Calculated properties

the product complex of the gas-phase protolysis Ti(N(CH3)2)4 + N2H4 → Ti(N(CH3)2)3(NH2NH) + HN(CH3)2 (singlet) was studied in ωB97M-V//ωB97X-D3(BJ) (remark: not checked against measurements), where its enthalpy at 298 K relative to the separated reactants equals -45.1 kJ/mol.
an intermediate of the gas-phase ligand exchange Co(acac)2 + AlH3 → CoH(acac) + AlH2(acac) (quartet, with both the old and the new bonds; acac: acetylacetonate) was studied in r2SCAN-D4//ωB97X-D3(BJ) (remark: not checked against measurements), where its enthalpy at 298 K relative to the separated reactants equals -139.5 kJ/mol.
the reactant complex of the gas-phase oxygen transfer Ir(acac)(CO) + N2O → IrO(acac)(CO) + N2 (singlet; acac: acetylacetonate) was studied in ωB97M-V//ωB97X-D3(BJ) (remark: not checked against measurements; strong spin-orbit coupling is left out), where its enthalpy at 298 K relative to the separated reactants equals -89.0 kJ/mol.
Within ωB97M-V//ωB97X-D3(BJ), the reactant complex of the gas-phase protolysis WOCl4 + (CH3)2NNH2 → WO(CH3N(CH3)NH)Cl3 + HCl (singlet) (remark: not checked against measurements) is found to have an enthalpy at 298 K relative to the separated reactants of -94.4 kJ/mol.
Within ωB97M-V//ωB97X-D3(BJ), the gas-phase TiF4 + Al(CH3)3 ligand-exchange product complex before dissociation into Ti(CH3)F3 and Al(CH3)2F (singlet) (remark: not checked against measurements) is found to have an enthalpy at 298 K relative to the separated reactants of -133.3 kJ/mol.
the reactant complex of the gas-phase reaction Hf(N(CH3)2)3Cp + SiH3NHSiH3 → Hf(N(SiH3)2)(N(CH3)2)3 + CpH (singlet; second reactant: a molecular model of an imide bridge; surface modeled: silicon nitride) was studied in PBE0-D3(BJ)//ωB97X-D3(BJ) (remark: not checked against measurements), where its enthalpy at 298 K relative to the separated reactants equals -34.9 kJ/mol.
the SiH3N(CH3)2···SiH2 reactant complex on the gas-phase insertion pathway to CH3N(CH3)SiH2SiH3 (singlet) was studied in ωB97M-V//ωB97X-D3(BJ) (remark: not checked against measurements), where its enthalpy at 298 K relative to the separated reactants equals -124.1 kJ/mol.
Within ωB97M-V//ωB97X-D3(BJ), an intermediate of the gas-phase abstraction NiCl2 + SiH3 → NiCl + SiH3Cl (doublet, with both the old and the new bonds) (remark: not checked against measurements) is found to have an enthalpy at 298 K relative to the separated reactants of -202.2 kJ/mol.
the Si(CH3)3(OCH3)···Si(OH)(OSiH3)3 reactant complex on the gas-phase pathway to Si(OH)(CH3)3 + Si(OCH3)(OSiH3)3 (singlet; second reactant: a molecular model of a lone silanol; surface modeled: silica) was studied in PW6B95-D3(BJ)//ωB97X-D3(BJ) (remark: not checked against measurements), where its enthalpy at 298 K relative to the separated reactants equals -42.5 kJ/mol.
a reaction intermediate of Pt(CH3)2 + Si2H6 → Pt(SiH3)2(CH3)2 (oxidative addition, gas phase) (singlet, with both the old and the new bonds) was studied in PW6B95-D3(BJ)//ωB97X-D3(BJ) (remark: not checked against measurements), where its enthalpy at 298 K relative to the separated reactants equals -136.8 kJ/mol.
an intermediate in the gas-phase ligand-exchange reaction TiF4 + Al(C2H5)3 → Ti(C2H5)F3 + Al(C2H5)2F (singlet, with both the old and the new bonds) was studied in ωB97M-V//ωB97X-D3(BJ) (remark: not checked against measurements), where its enthalpy at 298 K relative to the separated reactants equals -70.0 kJ/mol.
Within r2SCAN-D4//ωB97X-D3(BJ), an intermediate in the gas-phase ligand-exchange reaction Ni(CH2CHCH2)2 + BH3 → NiH(CH2CHCH2) + BH2CH2CHCH2 (singlet, with both the old and the new bonds) (remark: not checked against measurements) is found to have an enthalpy at 298 K relative to the separated reactants of -116.1 kJ/mol.